Crystal  Space group  System  Functional  Remark  Result
H3O⁺-assisted acid hydrolysis of the Ge-Ge σ bond in Ge(OH)3-GeH3 in water (cluster model of germanium)  -  1 M etchant, 3 more waters treated explicitly, associative channel  LC-ωPBE-D3(BJ)/SMD//B3LYP-D4  this method missed its lab check; probably too high, as the hydronium must stay beside the bond  Gibbs free energy of the reactant complex relative to the separated reactants at 25 °C 22.7 kJ mol⁻¹; G_rel of the Ge–O bond-forming, H-transfer transition state TS1 (25 °C, zero at separated reactants) 47.1 kJ mol⁻¹; ΔG of the first intermediate (adduct) vs. separated reactants at 25 °C 50.6 kJ mol⁻¹; relative Gibbs energy of TS2 at 25 °C (Ge-Ge bond cleavage and 2 H transfers, separated reactants = 0) 222.9 kJ mol⁻¹; free energy of intermediate 2, with the bond cleaved and a new group on the centre, relative to the isolated reactants at 25 °C 221.1 kJ mol⁻¹; ΔG(separated reactants → product complex) at 25 °C 42.1 kJ mol⁻¹
cubic BAs  F-43m, No. 216  P_B at the As core of the 30° Shockley partial dislocation, Burgers vector 1/6⟨112⟩, line along ⟨110⟩, glide plane (111), core structure: glide set, with its core atoms paired along the line, one defect per 13.5 Å of line  r2SCAN  -  nearest-neighbor distance of P at the dislocation core, charge state 0 2.25 Å; q_Löwdin(P) at the dislocation core, defect charge q = 0 0.22 e; distance from the dislocation core center to the most stable site, q = 0 1.6 Å; excess Voronoi volume, in the undecorated dislocation core, of the lowest-energy site for defect charge 0 -0.2 %
N2 adsorbed on bare monoclinic HfO2(001)  -  coverage 0.95 per nm², intact  RPBE-D3//r2SCAN+rVV10  the surface is metastable, as it has a lower form  E_ads (negative for stable adsorption) -0.21 eV
Te-doped AlN (P63mc, 2.78% of N sites substituted, 1.3×10²¹ cm⁻³)  -  neutral dopant array, unrelaxed cell (undoped r2SCAN lattice), site symmetry m, SOC off  r2SCAN  not checked against measurements; the valence band edge is ill-defined  energy shift on doping of the lowest component of the split valence band maximum in the minority-spin channel -0.251 eV; spectral weight of the lowest-energy component of the split valence band maximum in the minority-spin channel 61 %; shift due to doping of the second-lowest minority-spin level arising from the splitting of the valence band maximum (VBM) 0.490 eV; minority-spin spectral weight of the second-lowest VBM sublevel 33 %
amorphous indium zinc oxide with an atomic In:Zn ratio of 2:1  -  O atom (bonded to 3 In; 3.15 Å from the defect) at an O vacancy holding one H (charge -1; as H on metal; the missing O was bonded to 3 In; nearest metals In at 1.7 Å, In at 1.9 Å, In at 2.2 Å, In at 3.3 Å and In at 3.7 Å)  r2SCAN  such values missed their lab check; a learned potential made the glass; it may ionize in a larger cell; metals trap two of the electrons, and in HSE06 such forms are almost never as stable as charge +1  ¹⁷O quadrupolar coupling constant C_Q 4.26 MHz; asymmetry parameter η of the electric field gradient tensor 0.60
fluorinated anatase TiO2(101) at an F density of 10.3 per nm²  -  reaction Ti(NMe2)2* + 2 F* → Ti vacancy + TiF2(NMe2)2(g) at a top Ti atom (originally bonded to 4 O and 2 F), 1.16 nm² slab cell  HSE06-D3(BJ)//r2SCAN+rVV10  not checked against measurements; a state may be metastable  ΔE_des of the etch product 4.04 eV
otherwise clean Si0.25Ge0.75(001)-2×1  -  band of the bend of SiH bonded to two Ge and Si (the lower in wavenumber of 2 such; one mode per cell) at the reacting site before the step H* + H* → H2(g) (at neighbouring atoms of two dimers in one row (Si-H and Si-H)), 2.5 nm² cell  PBEsol  not checked against measurements; rough, from few k-points  IR band intensity per simulation cell (sum over both field directions parallel to the surface) 73 km/mol
reaction Ti(N(CH3)2)3(Cp)* + H* → Ti(N(CH3)2)3* + CpH* on N/Ti-terminated TiN(100)  -  -  harmonic transition-state theory on rev-vdW-DF2  this method missed its lab check on barriers; the path may rise further; a lower path, on which other bonds change too, may exist; only an estimate, as no saddle converged  log10 of the forward rate coefficient in s⁻¹ per surface site at 200 °C, for unit coverages of the reactants -4.4; log10 of the forward rate coefficient in s⁻¹ per surface site at 300 °C, for unit coverages of the reactants -0.7; log10 of the forward rate coefficient in s⁻¹ per surface site at 400 °C, for unit coverages of the reactants 1.9
alpha-quartz SiO2  P3221, No. 154  potassium in an interstitial position paired with aluminum on the silicon site, charge +1, spin 1/2, about C1 symmetry, nucleus: O with 1 Si at 1.63 Å, 1 Al at 1.75 Å and 1 K at 2.87 Å, 2.37 Å from the atom with the most spin  HSE06  HSE06, which gave the structure, may spread the hole too far  ¹⁷O principal hyperfine coupling constant (smallest in magnitude) 23.0 MHz; principal component of A(¹⁷O) with the second-largest magnitude 23.8 MHz; largest-magnitude principal value of the ¹⁷O hyperfine tensor -151 MHz; core-polarization contribution to the ¹⁷O isotropic hyperfine coupling constant 48.6 MHz
initially bare tetragonal SrTiO3(001), SrO-ended, after adsorbing 7.4 HF per nm²  -  removal of one surface atom as SrF2(g), 1.21 nm² cell  HSE06//r2SCAN+rVV10  not checked against measurements; a rebuilt layer, which a real surface needn't reach; an upper bound  lowest-energy removal cost among the sites examined, any ligands taken off the surface 3.75 eV
cubic Mo  Im-3m, No. 229  brittle cleavage along a (100) sheet of Be solutes occupying Mo lattice sites, 2.52 Be atoms/nm² (1 per 4 primitive surface cells), charge-neutral supercell, cleaved between atomic layers 1.58 Å apart  r2SCAN  this method missed its lab check; r2SCAN probably overstates the clean faces' magnetism  E_seg per Be atom (bulk → relaxed cleavage surface, negative values weaken cohesion) -1.53 eV; relative change in relaxed work of separation with respect to the pure crystal -9.1 %
amorphous organosilicate dielectric (SiCOH) averaging 0.33 methyl groups per silicon atom (simulated as Si30C10O55H30)  -  reaction Si-O + CH3OH → Si-OCH3 + H-O of one molecule with one Si-O bond, one representative site, d(Si–O) = 1.64 Å, ∠Si–O–Si = 132°, attacked Si bound to 3 O + 1 C, leaving O to 2 Si  r2SCAN+rVV10  not checked against measurements; the glass is a bond-switching model  pre-reactive complex energy relative to the separated reactants (free molecule and empty glass) -0.48 eV
Hf(CH3O)(OH)3 + H2O → Hf(OH)4 + CH3OH (gas-phase protonolysis)  -  -  ωB97X-D3(BJ)  -  ΔS‡(298 K, 1 bar) relative to separated reactants on the singlet surface -176.1 J/(mol K); ZPE contribution to ΔH‡ relative to the separated reactants on the singlet surface 5.0 kJ mol⁻¹
monoclinic ZrO2  P21/c, No. 14  ruthenium on the zirconium site, charge +1, spin 3/2, about C1 symmetry, nucleus: Zr with 7 O at 2.05 to 2.33 Å, 3.37 Å from the atom with the most spin  HSE06  -  Voronoi atomic spin population ρ 0.004 electrons; PAW-sphere s spin population of the atom 0.002 electrons; p contribution to the site's PAW-sphere spin magnetisation 0.001 electrons; atomic d spin population ρ_d (PAW sphere) 0.002 electrons
(100) crystal face of the δ form of ZnCl2  -  reaction Zn(SMe2)* + SMe2(g) → Zn(SMe2)2* at a top Zn atom (originally bonded to 4 Cl), 1.82 nm² slab cell  ωB97M-V//r2SCAN+rVV10  not checked against measurements; a state may be metastable  ΔE of ligand uptake -0.32 eV
amorphous indium zinc oxide with an atomic In:Zn ratio of 5:1  -  In atom (bonded to 5 O; 3.86 Å from the defect) at an O vacancy holding two H (charge +2; as one H on metal and a hydroxyl; the missing O was bonded to 3 In; nearest metals In at 2.0 Å, In at 2.3 Å, In at 2.7 Å, Zn at 2.8 Å and In at 3.5 Å)  r2SCAN  not checked against measurements; a learned potential made the glass; without the cell's charged background, about 0.2 eV higher per unit of positive charge; with the core hole its sign may differ  In 1s BE shift (initial state only) vs. mean In BE of the defect-free film 0.51 eV; initial-state ΔBE(In 1s) vs. the same atom without the defect 0.14 eV